{"compound": "a-InZnO (In:Zn = 1:1)", "system": "Zn atom (bonded to 4 O; 2.49 Å from the defect) at interstitial H (charge -1; as a hydroxyl; nearest metals Zn at 2.4 Å, Zn at 2.4 Å, Zn at 2.5 Å, In at 2.7 Å and In at 3.0 Å)", "method": "DFT (r2SCAN)", "remark": "not checked against measurements; a learned potential made the glass; it may ionize in a larger cell; metals trap two of the electrons, and in HSE06 such forms are almost never as stable as charge +1; without the cell's charged background, about 0.2 eV higher per unit of positive charge; with the core hole its sign may differ", "initial-state ΔBE(Zn 1s) vs. the Zn mean in the defect-free film [eV]": -0.41, "initial-state Zn 1s core-level binding energy shift relative to the same atom in the defect-free structure [eV]": 0.09}
{"compound": "amorphous SiO2 with 4.1 OH per nm²", "system": "reaction [C2H5O]* + MoO2Cl2 → Cl* + [C2H5O]MoO2Cl at a full inhibitor layer of ethanol (bound by EtOH + OH* → C2H5O* + H2O; 3.4 per nm²), 1.45 nm² cell", "method": "ωB97M-V//r²SCAN+rVV10", "remark": "not checked against measurements; an unconfirmed saddle; one patch of a glass that a learned potential made; the slab has a lower form", "energy of the transition state with respect to the separated reactants [eV]": 0.52, "activation energy from the adsorbed state [eV]": 1.14}
{"compound": "adsorbed SiCHCH2 on Al-terminated θ-CuAl2(001)", "method": "optB88-vdW//rev-vdW-DF2", "remark": "the same calculation in rev-vdW-DF2 missed its lab check", "formation energy relative to CH4(g), SiH4(g) and H2(g) [eV]": 1.72}
{"compound": "gas-phase dissociation Cu(NHMe)⁺ → Cu⁺ + NHMe", "method": "ωB97M-V//ωB97X-D3(BJ)", "remark": "not checked against measurements", "ΔE_diss(0 K) [eV]": 2.72}
{"compound": "clean RuAl(110)", "system": "surface Ru atom (bonded to 6 Al and 4 Ru, and to N of the adsorbate; 0.3 Å above the adsorbate-free surface's top heavy atom; one of 2 alike) beside intact adsorbed Ta(NMe2)5, coverage 1.00 per nm²", "method": "PBEsol ΔSCF on r²SCAN+rVV10 geometries", "remark": "its lab check passed, but had no case like this; at best metastable, as a reacted form is lower", "Ru 3d5/2 relative binding energy (substrate line set to zero) [eV]": 0.34}
{"compound": "a-In–Ga–Zn–O with cation ratio In:Ga:Zn = 1:2:1", "system": "Ga atom (bonded to 4 O; 3.89 Å from the defect) at an O vacancy (charge 0; the missing O was bonded to 2 Ga and 1 Zn; nearest metals Zn at 1.6 Å, Ga at 1.6 Å, Ga at 1.6 Å, Ga at 3.1 Å and Ga at 3.3 Å)", "method": "DFT (r2SCAN)", "remark": "not checked against measurements; a learned potential made the glass; with the core hole its sign may differ", "initial-state ΔBE(Ga 1s) vs. the Ga mean in the defect-free film [eV]": -0.16, "initial-state Ga 1s core-level binding energy shift relative to the same atom in the defect-free structure [eV]": -0.10}
{"compound": "interstitial H2 molecule in Ga2O3 (amorphous)", "system": "mean over sites beside voids", "method": "HSE06 (relaxed in HSE06) + transition-state theory with r²SCAN prefactors", "remark": "a learned potential made the glass; not checked against measurements", "log10 of the per-second rate, lowest barrier, for H2 → metal-site H + hydroxyl at charge 0 and 100 °C": 0.2, "log10 of the per-second rate, lowest barrier, for H2 → metal-site H + hydroxyl at charge 0 and 250 °C": 3.5, "log10 of the per-second rate, lowest barrier, for H2 → metal-site H + hydroxyl at charge 0 and 400 °C": 5.4}
{"compound": "hydroxylated monoclinic HfO2(-111), with 2.3 terminal OH and 2.3 bridging OH per nm²", "system": "C atom (bonded to H, 2 C and Mg, and to Hf of the surface) of intact adsorbed MgCp2, coverage 0.76 per nm²", "method": "r²SCAN+rVV10", "remark": "partly dissociated, with a bond stretched by over 18%", "carbon–hydrogen bond length [Å]": 1.08, "bond length d(C-C) [Å]": 1.43, "carbon–magnesium bond length [Å]": 2.41, "distance from adsorbate C to the bonded surface Hf atom [Å]": 2.74, "vertical distance above the highest heavy atom of the adsorbate-free surface [Å]": 0.9}
{"compound": "amorphous Al2O3 (7.2 F nm⁻²)", "system": "reaction Al* + 3 F* + Al(CH3)3(g) → Al vacancy + AlF2(CH3)(g) + AlF(CH3)2(g) at a top Al atom (originally bonded to 2 O and 2 F), 1.11 nm² cell", "method": "ωB97M-V//r²SCAN+rVV10", "remark": "r2SCAN+rVV10 missed its lab check on which materials etch; one patch of a glass that a learned potential made; the surface is metastable, as it has a lower form", "ΔE_rxn per atom removed (overall reaction) [eV]": 2.73}
{"compound": "otherwise H-passivated Si(001)-(2×1) surface", "system": "band of the bend of SiH bonded to Ge and two Si (2 modes per cell) at the reacting site after the step GeH4(g) → GeH3* + H* (at the two atoms of one dimer (bare Si and bare Ge)), 2.4 nm² cell", "method": "r²SCAN+rVV10", "remark": "the product may have lower forms", "minimum harmonic wavenumber among the band's modes [cm^-1]": 611, "harmonic wavenumber of the highest mode in the band [cm^-1]": 629}
{"compound": "a-InGaZnO4 obtained at a quenching rate of 270 K ps⁻¹", "system": "Zn atom (bonded to 4 O; 3.09 Å from the defect) at interstitial H (charge -1; as H on metal; nearest metals Ga at 1.7 Å, In at 2.3 Å, Ga at 2.5 Å, Ga at 2.6 Å and Zn at 3.1 Å)", "method": "DFT (r2SCAN)", "remark": "such values missed their lab check; a learned potential made the glass; usually not the lowest form at this charge", "QCC C_Q for Zn-67 [MHz]": 29.0, "η_Q": 0.41}
{"compound": "pair of neutral Cd and Ir atoms in vacuum", "system": "lowest electronic state found, relative to the separate atoms", "method": "scalar-relativistic ωB97M-V", "remark": "not checked against measurements; lacks spin-orbit coupling, which matters here", "pair potential V(r) at r = 1.8 Å [eV]": 8.647, "pair potential V(r) at r = 2 Å [eV]": 2.763, "pair potential V(r) at r = 2.2 Å [eV]": 0.462, "pair potential V(r) at r = 2.4 Å [eV]": -0.462}
{"compound": "clean W(100)", "system": "one impact of a neutral 15 eV He atom, incident along the normal, on a line that passes 0.93 Å from W at the top and 1.44 Å from W 1.5 Å below the top, slab at 0 K", "method": "r²SCAN molecular dynamics", "remark": "one trajectory, not a mean", "E_kin of the remaining atoms at the final time step (126 fs) [eV]": 0.80, "increase in potential energy at the end of the 126 fs run [eV]": 1.01, "time-integrated power lost through damping to the surrounding solid at the end of the 126 fs trajectory [eV]": 0.15}
{"compound": "wurtzite-type Al0.75Sc0.25N with boron substituted on 2.08% of the cation sites", "system": "stress-free, one quasi-random Al35Sc12BN48 cell", "method": "DFT (r2SCAN)", "remark": "the same calculation in r2SCAN+rVV10 missed its lab check", "ion-clamped dielectric constant perpendicular to c": 4.81, "ε_∞,∥": 5.02}
{"compound": "surface reaction AlI(ads) + H(ads) → Al(ads) + HI(ads) on Cu(111)", "method": "RPBE//rev-vdW-DF2", "remark": "no saddle, and the path may rise further; the top lies below the separated reactants or products", "forward barrier on the proposed reaction coordinate, measured from the reactants adsorbed apart from each other [eV]": 2.12}
{"compound": "single Ir adatom at an A-type step on Ir(111) with Ti in every other edge site", "method": "r²SCAN+rVV10", "remark": "this method missed its lab check on barriers; the added element's arrangement is assumed", "diffusion barrier for hops on the terrace above the step [eV]": 0.463, "ledge diffusion barrier, hopping at the foot of the step [eV]": 1.443, "descent saddle-point energy for the hop mechanism, relative to the upper-edge adsorption site [eV]": 0.859, "Ehrlich-Schwoebel (ES) barrier, hopping mechanism, as descent saddle minus terrace saddle [eV]": -0.374, "E_ex for descent of the step (from the upper edge) [eV]": 0.091, "step-edge (Ehrlich–Schwoebel) barrier for interlayer exchange, descent saddle minus terrace saddle [eV]": -1.142}